Task: estimate the RPA on r²SCAN's orbitals result for an extra Na atom in borophosphosilicate glass with three B and two P to 14 Si (charge +1, mean over cells) (remark: not checked against measurements; the glass is a bond-switching model; from 1 of 2 cells).
Answer: change from r2SCAN in the barrier to migrate 10 Å from the lowest site 0.02 eV

Q: What does PBEsol (partly with r²SCAN force constants) + T-matrix and Boltzmann transport give for Mo on a lattice site in diamond (C) (charge q = 0, 2S = 2) (remark: the same calculation in r2SCAN missed its lab check; leaves out scattering by the defect's spin or reorientation; from a small supercell, whose images affect the defect strongly)?
A: The defect density threshold for 10% suppression of κ_ph at T = 300 K is 1.3e+18 per cm³ and the defect density threshold for 50% suppression of κ_ph at T = 300 K is 1.8e+19 per cm³.

Task: estimate the PBEsol ΔSCF on r²SCAN+rVV10 geometries result for an O atom (bonded to C, and to Si of the surface) of intact adsorbed HCOOH on adsorbate-free (111) surface of CoSi2 with Si/Co/Si as its top three atomic layers (coverage 0.91 × 10¹⁴ cm⁻²) (remark: its lab check passed, but had no case like this; at best metastable, as a reacted form is lower).
Answer: binding energy E_b of the oxygen 1s level with respect to the Fermi energy after calibration to one experimental line 533.10 eV

Task: estimate the rev-vdW-DF2 result for solid Mo(C4H6F3O)4O (C4H6F3O has SMILES CC(C)([O-])C(F)(F)F) (molecular crystal, space group P-1, hypothetical packing copied from the W analogue).
Answer: mean bond length ⟨d(Mo–O)⟩ 1.865 Å, shortest intermolecular fluorine–fluorine contact distance 2.65 Å, closest approach of fluorine and hydrogen atoms in different molecules 2.44 Å, closest approach of oxygen and hydrogen atoms in different molecules 2.53 Å and closest approach of molybdenum and oxygen atoms in different molecules 4.30 Å

Q: What does r²SCAN-D4//PBE0-D3(BJ) give for the gas-phase reaction SbH2(NHtBu) → SbH2(NH2) + Me2C=CH2 (remark: not checked against measurements)?
A: The one-step activation enthalpy at 298 K is 247.9 kJ/mol.

Q: What does DD-PBE0 on HSE06 geometries give for Tc on the Ga site in InGaZnO4 (P2/m) (Ga and Zn ordered in rows, charge +3, spin 1/2, about Cs symmetry, nucleus: Tc with 5 O at 1.76 to 2.11 Å, part of the defect and with the most spin) (remark: not checked against measurements)?
A: The quadrupole coupling eQVzz/h of ⁹⁹Tc is 37.4 MHz.

Q: What does r2SCAN give for an In atom (bonded to 5 O at 2.04 to 2.32 Å) in amorphous InZnO_x (In/Zn = 5/1) (pristine structure from quench run 2) (remark: such values missed their lab check, which had only other elements; a learned potential made the glass)?
A: The QCC C_Q for In-115 is 161 MHz and the electric field gradient asymmetry parameter is 0.43.

Task: estimate the r²SCAN+rVV10 result for a 2-atom Au cluster on Ru(0001), with a quarter layer of O in hcp hollows (2×2) (unreacted with the surface) (remark: this method missed its lab check; the slab's magnetism may be an artefact).
Answer: energy of the heaped or upright form less the flat-lying form 1.27 eV

Task: estimate the rev-vdW-DF2 result for the band of the O-H stretch of hydrogen-bonded OH bonded to two Hf (2 modes per cell) at the reacting site before the step O-H* + SiMe3(NMe2) → O-SiMe3* + HNMe2 on (001) facet of monoclinic HfO2 hydroxylated to 7.6 bridging OH sites per nm² (cell area 1.1 nm²) (remark: not checked against measurements).
Answer: I_IR per cell (E ⊥ surface) 6.1 km/mol

Q: What does r2SCAN give for a zirconium–oxygen divacancy in ZrSiO4 (I41/amd) (in the q = -2 charge state) (remark: such values missed their lab check, which had only other elements)?
A: The ΔE_B(Zr 3d) w.r.t. perfect bulk (initial-state approx., 1 atom, 2.9 Å from defect center) is -0.43 eV and the ΔE_B(Zr 3d) relative to the perfect crystal (initial state, mean of 2 atoms 3.6 Å from the defect centre) is -1.10 eV.

Task: estimate the HSE06-D3(BJ)//r²SCAN+rVV10 result for the reaction InCH3(g) + H* → InH(CH3)* (insertion in a surface bond) at a surface P atom on H-covered GaP(001)-2×2 (one H on each dimer, 1.18 nm² cell) (remark: not checked against measurements).
Answer: reactant adsorption energy (negative if bound) -0.82 eV and ΔE_rxn from the separated reactants to the product -1.36 eV

Q: What does r²SCAN on r²SCAN+rVV10 geometries give for an F atom (bonded to Zr of the surface; accepting an H bond from O; one of 2 alike) of reacted F2 (split into 2 × F (on Zr)) on (-111)-oriented monoclinic ZrO2 after surface hydroxylation (4.5 × 10¹⁴ OH/cm² in bridging sites) (coverage 0.75 × 10¹⁴ cm⁻²) (remark: other products may be lower)?
A: The net Bader charge of the fluorine atom in the ground state is -0.75 e, the Bader charge of F with the core hole (hole charge included) is 0.00 e, the gain in QTAIM electron population of the adsorbate due to the core hole (exaggerates the charge transfer) is 0.25 and the spread of initial-state F 1s binding-energy shifts over like sites (maximum minus minimum) is 0.10 eV.

Q: What does scalar-relativistic CCSD(T) give for the isolated neutral Al–Ba diatomic system (b = 0 trajectory on the lowest electronic state found, as a function of relative translational energy) (remark: not checked against measurements)?
A: The distance of closest approach at 1 eV is 2.410 Å, the distance of closest approach at 3 eV is 2.136 Å, the distance of closest approach at 10 eV is 1.775 Å, the distance of closest approach at 30 eV is 1.458 Å, the distance of closest approach at 100 eV is 1.103 Å and the distance of closest approach at 300 eV is 0.804 Å.

Task: estimate the HSE06-D3(BJ)//r²SCAN+rVV10 result for the reaction Ru(tmm)(CO)3 → Ru(tmm)(CO)2* + CO (Ru(tmm)(CO)3 = tricarbonyl(trimethylenemethane)ruthenium) at a full inhibitor layer of aniline (bound by aniline → C6H6N* + H*; 1.4 per nm²) on dehydrated a-SiO2 (1.4 free OH nm⁻², strained and exposed Si) (1.45 nm² supercell) (remark: not checked against measurements; one patch of a glass that a learned potential made; the slab has a lower form).
Answer: reaction energy from the separated reactants to the adsorbed products 0.60 eV and net reaction energy with reactants and products at infinite separation 0.74 eV

Task: estimate the rev-vdW-DF2 on r²SCAN+rVV10 geometries result for one Cu atom on free-standing pristine monolayer 1H-MoS2 (remark: not checked against measurements).
Answer: cross-layer diffusion barrier starting at the landing site 4.16 eV

Q: What does PBEsol give for SrTiO3 (perovskite, 4 f.u. cell, 1 Hf in place of Ti) (-2% biaxially strained (001) layer, P4 symmetry, pseudocubic setting with a ≤ b, single domain, fixed cell at 0 K) (remark: the same calculation in r2SCAN+rVV10 missed its lab check; for one orientation of the dopants; the cell is polar, so this may be a frozen ferroelectric's response; r2SCAN+rVV10 missed a lab check of how strain shifts anatase's soft mode; omits the quantum motion that keeps real SrTiO3 non-polar)?
A: The P_ind normal to the film (E = 1 MV/cm, softer sense) is 3.71 μC/cm2 and the energy stored per unit volume at a through-thickness field of 1 MV/cm of the softer polarity is 1.87 J/cm³.